Computed values

Tl2TiF6 in P-3m1, (0001) surface, ending in Tl over 3 F, from the bulk band edges / DFT (r2SCAN) / electron affinity χ 3.5 eV
Rb2WS4 in Pnma, (100) surface, ending in S over Rb, from the bulk band edges / r2SCAN+rVV10 / electron affinity χ 3.1 eV
double perovskite Pb2MgTeO6 in Fm-3m, (111) slab, half a plane of Mg termination above PbO3, from the bulk band edges / DFT (r2SCAN) / electron affinity χ 2.1 eV
monoclinic CaSb2F8 in C2/m, (20-1) slab, F termination above F, from the bulk band edges / hybrid DFT (HSE06) / electron affinity χ 1.2 eV
rhombohedral CdGaSbSe in R3m, (01-18) slab, CdGaSb termination above Se, from the bulk band edges / hybrid DFT (HSE06) / electron affinity χ 4.2 eV
tetragonal C12H16AgBF4N4O2 in P-4, (001) slab, 2 H termination above 2 H, 2 C, 2 H (out of H2N2), C2O, 2 H, 2 C, 2 N (out of H2N2), 2 F and AgB, from the bulk band edges / r2SCAN+rVV10 / electron affinity χ -1.2 eV
triclinic Ba2NdMoO6 (barium neodymium molybdenum oxide) in P-1, (1-11) slab, O termination above O and O, from the bulk band edges / hybrid DFT (HSE06) (remark: 4f levels left out) / electron affinity χ 2.9 eV
Sb2S3 in P-1, (010) surface, ending in S over S and Sb, from the bulk band edges / hybrid DFT (HSE06) / electron affinity χ 4.2 eV